DFT results

formula; symmetry; system; functional; remark; enthalpy of formation [eV/atom]
ZnSiAsP; I2_12_12_1; -; optB86b-vdW; -; -0.23
InGaAlBAsN3; P1; -; PET-MAD-S 1.6 (machine-learned potential); -; -0.31
Ti3MoRu2; P4/mmm; -; hybrid DFT (HSE06); doubtful: it includes the strain energy of another functional's geometry; -0.66
thallium hexachloroplatinate (Tl2PtCl6); Fm-3m; -; DFT (r2SCAN); -; -0.99
MgAg2SiS4; I-4; -; DFT (r2SCAN); -; -0.79
Ca2GaSi3; Pmm2; -; hybrid DFT (HSE06); -; -0.35
YScAuAg; F-43m; -; DFT (PBEsol); -; -0.58
Sc2Se2Te; R-3m; -; r2SCAN+rVV10; -; -1.73
HfSnS4; I-4; -; DFT (r2SCAN); -; -0.93
Rb2ZnGeSe4; I-42m; -; PET-MAD-S 1.6 (machine-learned potential); -; -0.98
ZnHOF; R3m; initial space group Cm; DFT (LDA); doubtful: it includes the strain energy of another functional's geometry; -1.89
ordered NiGeS0.5Te1.5; R3m; -; N12; -; -0.13